Calculated properties

| formula | case | functional | remark | result |
|---|---|---|---|---|
| 3C-SiC | Mn replacing Si (Mn_Si), 3C polytype, charge -1, spin 2, about Cs symmetry, nucleus: C with 3 Si at 1.83 to 1.86 Å and 1 Mn at 2.01 Å, 2.01 Å from the atom with the most spin | r2SCAN on HSE06 geometries | in a test radical the isotropic part was over 25% off the all-electron value | ¹³C isotropic hyperfine parameter a_iso -8.81 MHz; anisotropic ¹³C HFC A_aniso (A∥ = A_iso + 2A_aniso) -1.31 MHz |
| cubic diamond (C) | S on a lattice site paired with S on a lattice site (S_C–S_C), charge -1, spin 1/2, about Cs symmetry, nucleus: C with 4 C at 1.43 to 1.60 Å and 1 S at 2.08 Å, 2.08 Å from the atom with the most spin | PBEsol on HSE06 geometries | - | ¹³C isotropic hyperfine parameter a_iso 38.3 MHz; anisotropic ¹³C HFC A_aniso (A∥ = A_iso + 2A_aniso) 0.84 MHz; Voronoi atomic spin population ρ 0.013 electrons |